First-principles data

PBEsol gives rutile SnO2 ((001) biaxial strain, ε = +2.25%) a me* of 0.18 m₀. Experimentally, unstrained SnO2 (P42/mnm) has an electron mass of 0.3 m_e (density-of-states).